Compound & Symmetry & Case & Theory & Remark & Result & experimental value \\
\hline
hexagonal niobium tin carbide Nb4SnC3 & P63/mmc & - & vdW-DF2 & - & density of states within about 0.4 eV of the Fermi energy 0.418 states/eV per atom & - \\
orthorhombic lutetium scandium niobium silicide LuScNb2Si2 & Ima2 & - & r2SCAN+SOC & doubtful: it includes the strain energy of another functional's geometry & formation energy per atom -0.7 eV atom⁻¹ & - \\
B20 CoSi & P213 & - & DFT (PBEsol) & - & speed of sound (longitudinal, polycrystalline) 7.751 km s⁻¹; shear sound speed (polycrystalline) 4.319 km s⁻¹; Debye temperature from elastic constants 653.0 K & Debye temperature 625 K (B20, from elastic constants) \\
monoclinic CaNaAuGeS4 & C2 & biaxial ε_∥ = -4.5%, (010) plane & GLLB-SC & - & m_h* (harmonic average over directions) 0.922 mₑ & - \\
Cu2MnGaSe4 & I-42m & - & r2SCAN meta-GGA & - & total magnetic moment per atom 0.5 μB/atom & - \\
hexagonal titanium nickel germanide TiNi3Ge2 & P63/mmc & uniaxially strained by -1.6% along [0001] & DFT (PBEsol) & - & density of states within about 0.4 eV of the Fermi energy 0.690 states/eV per atom; ΔE vs. the undeformed cell 2.423 meV atom⁻¹; uniaxial tensile stress (negative in compression) -3.757 GPa & - \\
tetragonal Bi3O4At & P4/mmm & - & r2SCAN meta-GGA & - & formation energy per atom -1.3 eV atom⁻¹ & - \\
monoclinic Ge5Se5S & Cm & - & SOGGA & - & formation energy per atom -0.2 eV atom⁻¹ & - \\
rhombohedral nickel tin chloride NiSnCl6 & R-3 & - & HSE06 hybrid DFT & - & maximum spin magnetic moment on a single atom 1.667 μB & - \\
Cu5Al4 & I4/mmm & - & EAM (force field) & - & softest optical mode frequency at q = 0 (negative if unstable) 133.9 cm^-1 & - \\
monoclinic intermetallic IrNi5 & C2/m & uniaxially strained by -1.6% along [001] & r2SCAN meta-GGA & - & theoretical band gap E_g 0.0 eV & - \\
trigonal ordered Ti0.8Zr0.2Se2 & P-3m1 & under +2.25% shear between [1-100] and [11-20] & r2SCAN+D3(BJ) & - & mean nearest-neighbour distance 2.568 Å; shortest Ti nearest-neighbour distance 2.547 Å; longest Ti bond length in the first coordination shell 2.571 Å & - \\
hexagonal ZrMoS2Te2 & P-6m2 & - & DFT-LDA & - & density of states within about 0.2 eV of the Fermi energy 0.606 states/eV per atom & - \\
Ag2CdSiSe3Te & Cm & at 1.5 GPa & r2SCAN meta-GGA & - & theoretical band gap E_g 0.7 eV & - \\
triclinic C4H8N10O8 & P-1 & under an applied pressure of 3 GPa & TASK & doubtful & m_h* (harmonic average over directions) 4.115 mₑ & - \\
TlZn2I5 & C2 & - & HSE06 hybrid DFT & - & average electron effective mass 0.85 mₑ & - \\
rhombohedral HfTeHI & R3m & under +4.5% shear between [1-100] and [0001] & rVV10 & doubtful & average electron effective mass 0.50 mₑ & - \\
cubic barium gallium oxide BaGaO3 & Pm-3m & - & DFT (PBEsol) & - & formation energy per atom -2.0 eV atom⁻¹ & - \\
rhombohedral K3Ag3SbAs & R3m & under an applied pressure of 1.5 GPa & evGW0@PBEsol & - & theoretical minimum direct band gap 1.677 eV; median of the energy distribution of optical transitions 3.597 eV & - \\
orthorhombic tantalum iridium silicide TaIrSi & Pnma & - & HSE06 hybrid DFT & - & K_0 286 GPa & - \\
rhombohedral intermetallic YPd4Cu2In & R-3m & - & DFT (PBEsol) & - & atomic volume 16 Å^3/atom & - \\
monoclinic lanthanum copper oxide La4CuO7 & C2/m & - & r2SCAN meta-GGA & - & atomic volume 15 Å^3/atom & - \\
monoclinic ordered LaAl0.75In0.25 & C2/m & - & r2SCAN+SOC & - & formation energy per atom -0.5 eV atom⁻¹ & - \\
rhombohedral sodium silver arsenide Na3Ag3As2 & R-3m & - & PET-OMat-S (machine-learned potential) & without LO-TO splitting & highest Γ-point phonon frequency 242 cm^-1 & - \\